First-principles data

We ran LDA on AgY5 [P4/mmm] and found that its electronic DOS in a window of about ±0.4 eV centered on the Fermi energy is 1.344 states/eV per atom.
We ran PBEsol on CuBa2O3 [Immm] and found that its electronic DOS in a window of about ±0.2 eV centered on the Fermi energy is 0.115 states/eV per atom.
When Sn substituting for As in thortveitite-type Ca2As2O7 [C2/m] (1 in 6) is calculated with DD-RSH-CAM, the computed occupied-unoccupied gap is 5.801 eV, the net spin magnetization integrated over the cell is 1 Bohr magnetons and the highest spin magnetic moment among all atomic sites is 0.881 Bohr magnetons.
We ran rVV10 on a sheet of Ga2Te5 [C2/m] (2 layers) and found that its cleaving energy is 0.41 J/m2.
When a ZnNi2Ca2(100) slab [Immm] (slab thickness = 8.2 Å) is calculated with HSE03 (remark: doubtful: it includes the strain energy of another functional's geometry), the E_surf is 0.92 J/m2.
When a neutral Sc vacancy in Y2Sc2In3N7 [C2/m] (42-atom cell, from the pure elements) is calculated with PBEsol (remark: doubtful), the formation energy is 9.59 eV.
When Ru-site Cu (CuRu) in Ru2MgB2 [P4/mbm] (1 out of 12) is calculated with HSE06 (remark: doubtful: the cell isn't fully relaxed), the electronic DOS in a window of about ±0.4 eV centered on the Fermi energy is 0.169 states/eV per atom.
We ran PET-MAD-S 1.6 (machine-learned potential) on AuY6Se5 [C2/m] and found that its volume is 24.9 A^3/atom.